{"compound": "(011)-oriented Sr₂CdAs₂ surface", "space_group": "Cmc2₁", "method": "r2SCAN+rVV10", "surface energy [J m⁻²]": 0.85}
{"compound": "(014)-oriented FeRhAl₂ surface", "space_group": "Pmmn", "method": "r2SCAN meta-GGA", "surface energy [J m⁻²]": 1.85}
{"compound": "VCrGaN", "space_group": "Pnma", "system": "(011) surface", "method": "r2SCAN meta-GGA", "surface energy [J m⁻²]": 1.48}
{"compound": "(301)-oriented perovskite CaIrO₃ surface", "method": "r2SCAN meta-GGA", "surface energy [J m⁻²]": 1.49}
{"compound": "(100)-oriented LiBe₄H₄(BH₄)₅ surface", "space_group": "I-4", "method": "r2SCAN meta-GGA", "remark": "perhaps lowered by a distortion", "surface energy [J m⁻²]": 0.13}
{"compound": "(100)-oriented ZrNb₃Fe₈ surface", "space_group": "I-42d", "method": "r2SCAN meta-GGA", "surface energy [J m⁻²]": 2.68}
{"compound": "(111)-oriented FeGa₂Ge surface", "space_group": "P4₂nm", "system": "no spin", "method": "r2SCAN meta-GGA", "remark": "may be polar", "surface energy [J m⁻²]": 0.96}
{"compound": "(11-1)-oriented Cs₂Se₂O₇ surface", "space_group": "P2₁", "method": "r2SCAN meta-GGA", "remark": "perhaps lowered by a distortion", "surface energy [J m⁻²]": 0.16}
{"compound": "(01-11)-oriented AlVO₄ surface", "space_group": "P3₁21", "method": "r2SCAN meta-GGA", "surface energy [J m⁻²]": 0.98}
{"compound": "(107)-oriented Be₁₃C₅N₂ surface", "space_group": "I-4m2", "method": "r2SCAN meta-GGA", "surface energy [J m⁻²]": 1.38}
{"compound": "(010)-oriented MnFe surface", "space_group": "Imma", "method": "r2SCAN meta-GGA", "surface energy [J m⁻²]": 2.07}
{"compound": "(100)-oriented Pd₉Pb surface", "space_group": "P4/mmm", "method": "r2SCAN meta-GGA", "surface energy [J m⁻²]": 1.52}
{"compound": "(100)-oriented MnThO₃ surface", "space_group": "Pnma", "method": "r2SCAN+U", "surface energy [J m⁻²]": 1.00}
{"compound": "(101)-oriented Cs₈O(N₃)₃(SeO₄)F surface", "space_group": "P1", "method": "r2SCAN+rVV10", "remark": "perhaps lowered by a distortion", "surface energy [J m⁻²]": 0.25}
{"compound": "(101)-oriented Nb₈Mn₁₂Be₃Zn surface", "space_group": "P2/m", "system": "no spin", "method": "GGA-PBEsol", "surface energy [J m⁻²]": 3.21}
{"compound": "(110)-oriented Y₂NF₃ surface", "space_group": "P4₂/mcm", "method": "r2SCAN meta-GGA", "surface energy [J m⁻²]": 0.95}
{"compound": "HfMnSiH", "space_group": "P4/nmm", "system": "(101) surface", "method": "r2SCAN meta-GGA", "surface energy [J m⁻²]": 1.73}
{"compound": "(10-12)-oriented LiZn₂ScS₄ surface", "space_group": "P3m1", "method": "r2SCAN+rVV10", "surface energy [J m⁻²]": 0.79}
{"compound": "(1-10)-oriented Ag₃NiPd₆Se₈ surface", "space_group": "P1", "method": "r2SCAN meta-GGA", "surface energy [J m⁻²]": 0.71}
{"compound": "(01-15)-oriented Th₄Ir₇Cu surface", "space_group": "R-3m", "method": "r2SCAN meta-GGA", "remark": "perhaps lowered by a distortion", "surface energy [J m⁻²]": 1.75}
{"compound": "(101)-oriented FeNiIr₂ surface", "space_group": "I-4m2", "method": "r2SCAN meta-GGA", "surface energy [J m⁻²]": 2.49}
{"compound": "(20-1)-oriented La₆CoIn₂ surface", "space_group": "I4/mmm", "system": "no spin", "method": "r2SCAN meta-GGA", "surface energy [J m⁻²]": 0.59}
{"compound": "(3-1-21)-oriented Cu₃HgS₈ surface", "space_group": "R-3", "method": "r2SCAN+rVV10", "surface energy [J m⁻²]": 0.56}
{"compound": "(101)-oriented Fe₃CoAl₄ surface", "space_group": "I4/mmm", "method": "r2SCAN meta-GGA", "surface energy [J m⁻²]": 2.03}
{"compound": "(10-11)-oriented U₂ZnGa₃ surface", "space_group": "P6₃/mmc", "method": "r2SCAN meta-GGA", "surface energy [J m⁻²]": 1.43}
{"compound": "(011)-oriented Be₃SiB₂ surface", "space_group": "Pnma", "method": "r2SCAN meta-GGA", "surface energy [J m⁻²]": 1.39}
{"compound": "PtGa", "space_group": "P213", "system": "(201) surface", "method": "r2SCAN meta-GGA", "surface energy [J m⁻²]": 1.34}
{"compound": "(11-20)-oriented Al₃VO₇ surface", "space_group": "R3m", "method": "r2SCAN meta-GGA", "surface energy [J m⁻²]": 1.76}
{"compound": "Li2S", "space_group": "P-3m1", "system": "(01-11) surface", "method": "r2SCAN meta-GGA", "remark": "perhaps lowered by a distortion", "surface energy [J m⁻²]": 0.29}
{"compound": "(110)-oriented Ni₉Sn surface", "space_group": "P4/m", "method": "r2SCAN meta-GGA", "surface energy [J m⁻²]": 2.14}
{"compound": "(110)-oriented NbMn₂ surface", "space_group": "I4/mmm", "method": "r2SCAN+rVV10", "surface energy [J m⁻²]": 2.34}
{"compound": "(102)-oriented BeInAl₂SiN₅ surface", "space_group": "Cc", "method": "r2SCAN meta-GGA", "surface energy [J m⁻²]": 2.22}